DFT results

tetragonal O3SrTi, Rh(Ti) center, charge 0, spin 1/2, about C1 symmetry, nucleus: Rh with 6 O at 1.93 to 2.01 Å, part of the defect and with the most spin by PBEsol on HSE06 geometries (remark: transition-metal guests' couplings missed their lab check; some of the distortion may be the host's own; the orbital term is left out, and may be large) -> isotropic hyperfine constant a_iso of rhodium-103 24.4 MHz, anisotropic ¹⁰³Rh hyperfine constant b (A∥ = a + 2b) 19.2 MHz